amorphous 10:1:1 indium-gallium-zinc oxide, Ga atom (bonded to 4 O at 1.84 to 1.89 Å), non-defective cell, melt-quench realization 5; LAK on r²SCAN geometries (remark: such values missed their lab check; a learned potential made the glass); ⁷¹Ga quadrupolar coupling constant C_Q -15.9 MHz